Computed values

| crystal | case | functional | shortest Hf–W distance between the molecule and the surface (Hf in the molecule, W in the surface) [Å] | shortest N–W distance between the molecule and the surface (N in the molecule, W in the surface) [Å] | vertical position of the precursor's Hf atom relative to the topmost non-hydrogen atom of the unperturbed layer, positive above [Å] | Bader net charge of the adsorbate [e] |
|---|---|---|---|---|---|---|
| clean W(110) | tetrakis(dimethylamido)hafnium adsorbed on a full inhibitor layer of trimethoxy(phenyl)silane (bound by SiPh(OMe)3 → SiC9H13O3* + ½ H2; 1.3 per nm²), less one molecule per cell,, A = 1.48 nm² per cell | r²SCAN+rVV10 | 3.19 | 2.23 | -2.4 | -0.22 |